First-principles data

r2SCAN+rVV10 predicts that (Al, Cl) co-doped anatase TiO2 (2 Al_Ti + 2 Cl_O in 8 f.u.) (minimum-energy configuration among those examined, no residual stress, sp. gr. P-1) (remark: not checked against measurements) has a normalized projection of the VBM onto O atoms of 0.67, a normalized projection of the VBM onto Cl atoms of 0.30 and a Ti character of the CBM of 0.97.
r2SCAN+rVV10 gives Al-doped anatase TiO2 with 4 Al substituting for Ti and 2 oxygen vacancies per 8 formula units (energetically preferred among sampled configurations, mechanically free, P1 structure) (remark: not checked against measurements; the anatase cell is probably only metastable; the anatase cell is partly reconstructed) a normalized projection of the VBM onto O atoms of 0.96, a Ti character of the CBM of 0.92 and an O character of the CBM of 0.07.
r2SCAN+rVV10 predicts that anatase-type TiO2 with Ti-site co-doping by 1 Be and 1 W per 8 formula units (energetically preferred among sampled configurations, mechanically free, P1 structure) (remark: not checked against measurements) has a normalized projection of the VBM onto O atoms of 0.96 and a Ti character of the CBM of 0.97.
r2SCAN+rVV10 predicts that rutile TiO2 with 2 Al for Ti and 1 O vacancy in 16 formula units (lowest arrangement found, (110) film strained 50% of the way to the lattice of MoO2, space group Cm) (remark: not checked against measurements; the rutile cell can't hold a distortion that may lower it; for one orientation of the dopants) has a normalized projection of the VBM onto O atoms of 0.96, a Ti character of the CBM of 0.95 and an O character of the CBM of 0.05.
r2SCAN+rVV10 predicts that the RP-type layered perovskite Sr4Ti3O10 ((001) film at 0% biaxial strain, space group Cmce) (remark: not checked against measurements; its symmetry isn't settled) has a normalized projection of the VBM onto O atoms of 0.98 and a Ti character of the CBM of 0.95.
r2SCAN+rVV10 gives rutile TiO2 with 2 Ti replaced by Al and 1 oxygen vacancy in a supercell of 16 formula units ((100) film strained to lattice-match RuO2, minimum-energy configuration among those sampled, P1 space group) (remark: not checked against measurements; the rutile cell can't hold a distortion that may lower it) a normalized projection of the VBM onto O atoms of 0.99, a Ti character of the CBM of 0.93 and an O character of the CBM of 0.06.
r2SCAN+rVV10 gives perovskite SrTiO3 with 1 substitutional Sc_Ti and 1 interstitial H in 8 formula units (energetically preferred among sampled configurations, mechanically free, P1 structure) (remark: not checked against measurements) a normalized projection of the VBM onto O atoms of 0.97 and a Ti character of the CBM of 0.95.
r2SCAN+rVV10 gives a SrO/BaO superlattice (rock salt, (001) orientation) (1 + 1 cation planes per period, cell relaxed to zero stress, P4/mmm) (remark: not checked against measurements; its symmetry isn't settled) a normalized projection of the VBM onto O atoms of 0.86, a normalized projection of the VBM onto Ba atoms of 0.14, a Sr character of the CBM of 0.60 and a Ba character of the CBM of 0.38.
r2SCAN+rVV10 predicts that perovskite SrHfO3 with 2 La substituting for Sr and 1 Sr vacancy per 8 formula units (most stable of the arrangements considered, mechanically free, symmetry Pm) (remark: not checked against measurements) has a normalized projection of the VBM onto O atoms of 0.95, a Hf character of the CBM of 0.71, a La character of the CBM of 0.17, an O character of the CBM of 0.06 and a Sr character of the CBM of 0.06.
r2SCAN+rVV10 predicts that a (100)-oriented TiO2/GeO2 superlattice in the rutile structure (5 + 1 cation planes per period, cell relaxed to zero stress, P2/m) (remark: not checked against measurements) has a normalized projection of the VBM onto O atoms of 0.98, a Ti character of the CBM of 0.89, an O character of the CBM of 0.06 and a Ge character of the CBM of 0.05.
r2SCAN+rVV10 predicts that (Sc, Cl) co-doped anatase TiO2 (1 Sc_Ti + 1 Cl_O in 8 f.u.) (energetically preferred among sampled configurations, mechanically free, P1 structure) (remark: not checked against measurements; functionals give different space groups) has a normalized projection of the VBM onto O atoms of 0.93 and a Ti character of the CBM of 0.97.
r2SCAN+rVV10 predicts that rutile-structured TiO2 with Ti-site Si substitution (4 in 8 f.u.) (one special quasirandom structure, stress-free, monoclinic Cm) (remark: not checked against measurements) has a normalized projection of the VBM onto O atoms of 0.99, a Ti character of the CBM of 0.87 and an O character of the CBM of 0.10.